Calculated properties

ordered Sc₀.₈In₀.₂N (R3̄m) (+1.6% equibiaxial strain in (0001)) was studied in SevenNet-0 (machine-learned potential), where its strain energy per atom equals 6.721 meV/atom and its mean biaxial stress (tension positive) equals 5.709 GPa.
Experimentally, unstrained ZnS (2H, P63mc) has a band gap of 3.91 eV (2 K, gap at Gamma). wurtzite ZnS (P63mc) (-3.6% uniaxial strain along [11-20]) was studied in GW (G0W0@PBE), where its theoretical Eg (direct) equals 3.296 eV.
MnFe₂Co (Pmmm) was studied in GGA-PBE (remark: doubtful), where its density of states N(E) averaged over approximately EF ± 0.2 eV equals 0.943 states/eV per atom.
diniobium nitride (P3̄m1) was studied in LDA, where its frequency of the lowest Γ-point optical mode (negative values denote imaginary frequencies) equals 163.9 cm^-1.
Within HSE03, ordered SnS₁.₅Te₀.₅ (R3̄m) (uniaxial strain ∥ [112̄0]: -2%) (remark: doubtful: the step to a band edge, which was taken from another method's bands, may not hold here) is found to have a theoretical E_gap of 0.39 eV.
Cu₂NiS₃ (P6̄m2) (keeping the Cu₂NiSe₃ lattice) was studied in r²SCAN, where its density of states N(E) averaged over approximately EF ± 0.4 eV equals 0.488 states/eV per atom, its degree of spin polarisation around EF equals -34.00 % and its largest single-site spin moment (m_max) equals 1.213 μB.
Y3InN4 (R-3m) (-1.2% biaxial strain in the (0001) plane) was studied in PET-OMat-S+D3(BJ) (machine-learned potential), where its mean atomic volume equals 13.7 A^3/atom.
Fe2Co2PdNi3 (Pmm2) (+1.5% shear strain between [100] and [010]) was studied in GGA-PBE, where its net magnetization equals 1.39 μ_B/atom.
GaAl3As3Sb (Cm) (+3% shear strain between [001] and [010]) was studied in PBE+D3(BJ) (remark: doubtful), where its CBM effective mass equals 0.30 m0.
InGaAl₂O₆ (R3) was studied in GGA-PBEsol, where its theoretical E_gap equals 3.19 eV.
As measured, Ni (Fm-3m) has a bulk modulus of 177.3 GPa (fcc). Within MACE-MPA-0 (machine-learned potential), Ni (Fm-3m) is found to have a compression modulus of 216 GPa.
Within revPBE, ZnCu₂ (I4/mmm) (+2% equibiaxial strain in (001)) is found to have a mean atomic volume of 13.1 A^3/atom.